SevenNet-l3i5 (machine-learned potential) run on monoclinic Bi2AcLi2Rb (space group C2/m) finished: elastic stiffness constant C44 = 5.25 GPa, Poisson's ratio ν_H in the Hill approximation = 0.334, polycrystalline longitudinal elastic wave velocity v_l = 1.871 km/s, S-wave velocity of the polycrystalline material = 0.934 km/s, Debye temperature derived from elastic moduli = 94.73 K
r²SCAN run on monoclinic Mo6TaTi2(010) slab (space group C2/m), film thickness 19.8 Å finished: surface energy γ = 2.88 J/m^2